crystal  case  theory  atomic spin population (Voronoi partitioning) [electrons]  integrated s spin density inside the atomic PAW sphere [electrons]  site-projected net spin of p character (PAW sphere) [electrons]
4H-SiC  pair made of vanadium at the silicon position and beryllium at the silicon position, 4H polytype, charge -2, spin 1/2, on the hexagonal site of Si and the quasi-cubic site of Si, about Cs symmetry, nucleus: Si with 4 C at 1.87 to 1.91 Å, 3.21 Å from the atom with the most spin, mean of 2 alike  HSE06 hybrid DFT  0.008  0.003  0.004